First-principles data

| Crystal | Space group | System | Method | Remark | Result |
|---|---|---|---|---|---|
| tetragonal intermetallic OsCuAl | P4/nmm, #129 | - | HSE06 hybrid DFT | - | average volume per atom 13.2 Å3/atom |
| orthorhombic As2Ga3InSb2 | Amm2, #38 | - | PBEsol+D3 | - | average volume per atom 27.1 Å3/atom |
| tetragonal intermetallic Nb2Ni | I4/mcm, #140 | +0.8% biaxial strain in the (100) plane | HSE06 hybrid DFT | - | average volume per atom 15.5 Å3/atom |
| orthorhombic intermetallic Ir2PdZn3 | Cmmm, #65 | - | SCAN | - | density of states N(E) averaged over approximately EF ± 0.2 eV 0.410 states/eV per atom |
| Hg4Zn2S3Se3 | P3m1 | -2.25% biaxial strain in the (0001) plane | Stillinger-Weber (force field) | - | frequency of the lowest Γ-point optical mode (negative values denote imaginary frequencies) 26.82 1/cm |
| tetragonal MgPb2S2Se | I4/mmm, #139 | - | PBE0 | - | threshold energy for strong absorption (10 per micrometer) 3.199 eV; R(589 nm) 28.09 %; index of refraction n for 589 nm light 3.255; imaginary part of the refractive index at 589 nm 0.000; index of refraction n for 193 nm light 1.566; imaginary part of the refractive index at 193 nm 1.974 |
| CoO2Pd delafossite | - | +1.2% shear strain between [11-20] and [0001] | PBEsol+DMFT | - | largest long-lived d-shell local moment in the paramagnetic state 0.092 μ_B; max. d-shell μ_inst 1.033 μ_B; quasiparticle mass enhancement 1.222 |
| tetragonal intermetallic SrMg2PtGa | I4mm, #107 | - | DFT (PBEsol) | - | density of states N(E) averaged over approximately EF ± 0.2 eV 0.523 states/eV per atom; polarization-averaged intraband plasma energy 5.432 eV; ħω_p,ab 5.237 eV; unscreened plasma frequency along c 5.802 eV; ρ0λ averaged over transport directions 12.27 10⁻¹⁶ Ω m²; ρλ figure of merit for basal-plane transport 12.43 10⁻¹⁶ Ω m² |
| trigonal C2NTi3 | P-3m1, #164 | - | DFT (PBEsol) | - | density of states N(E) averaged over approximately EF ± 0.2 eV 0.234 states/eV per atom; Voigt–Reuss–Hill shear modulus 209.5 GPa; isotropic Young's modulus in the Voigt–Reuss–Hill (VRH) scheme 502.6 GPa; elastic stiffness c11 552.0 GPa; elastic stiffness c12 143.1 GPa; elastic stiffness c13 141.8 GPa |
| cubic intermetallic Hf3In | Pm-3n, #223 | - | PET-OMAD-S (machine-learned potential) | without LO-TO splitting | maximum zone-center phonon frequency (no LO-TO splitting) 185 1/cm |
| hexagonal VMo3N4 (vanadium molybdenum nitride) | P-6m2, #187 | +2.4% shear strain between [0001] and [1-100] | DFT (PBEsol) | - | bulk resistivity at room temperature 18.6 micro-ohm cm |
| rhombohedral Ge3Pb11 | R3m, #160 | - | AM05 | - | density of states N(E) averaged over approximately EF ± 0.4 eV 0.303 states/eV per atom |
| cubic ordered CdTe0.25Se0.75 | P-43m, #215 | - | DFT (PBEsol) | - | harmonic average of the effective mass of holes over crystal directions 0.111 m_e; Voigt–Reuss–Hill shear modulus 14.81 GPa; isotropic Young's modulus in the Voigt–Reuss–Hill (VRH) scheme 40.36 GPa; highest zone-center phonon frequency of the computed cell 176.9 1/cm; excess enthalpy over a mechanical mixture of F-43m CdTe and F-43m CdSe 11.11 meV atom⁻¹; VRH Poisson's ratio 0.363 |
| orthorhombic BaMgSe2 (barium magnesium selenide) | Cmcm, #63 | - | SOGGA | without LO-TO splitting | maximum zone-center phonon frequency (no LO-TO splitting) 319 1/cm |
| YCd2SbO6 | R3 | - | DFT (PBEsol) | - | heat of formation -1.91 eV per atom |
| monoclinic BiLaLi2SSe3 | Pm, #6 | - | DFT-LDA | - | calculated band gap Eg 1.46 eV |
| CdZn2S3 | P3m1 | - | DFT (PBEsol) | - | calculated band gap Eg 1.41 eV |
| TiNb2Mo3 | Cmm2 | +2.4% biaxial strain in the (100) plane | vdW-DF2 | - | average volume per atom 18.1 Å3/atom |
| Hf2N2Se | P63/mmc | +0.75% biaxial strain in the (0001) plane | HSE06 hybrid DFT | - | lattice parameter a 3.642 angstrom; length of lattice vector c 13.11 angstrom; theoretical density 10.24 g/cm³; mean nearest-neighbour distance 2.294 angstrom; d_min(N–first shell) 2.143 angstrom; distance from N to its farthest first-shell neighbor 2.148 angstrom |
| tetragonal AlAu2InPt2Ti2 | P-4m2, #115 | - | r2SCAN meta-GGA | - | heat of formation -0.66 eV per atom |
| α-AuTi | - | - | HISS | - | calculated band gap Eg 0.00 eV |
| tetragonal Al3GeLa | I4mm, #107 | - | r2SCAN+SOC | - | calculated band gap Eg 0.00 eV |
| cubic SrCaAuSb (strontium calcium gold antimonide) | F-43m, #216 | +1.5% uniaxial strain along [100], other dimensions held | r2SCAN meta-GGA | without LO-TO splitting | maximum zone-center phonon frequency (no LO-TO splitting) 148 1/cm |
| tetragonal intermetallic Hf2Pt3 | I4/mmm, #139 | - | PBEsol+SOC | - | density of states N(E) averaged over approximately EF ± 0.2 eV 0.454 states/eV per atom |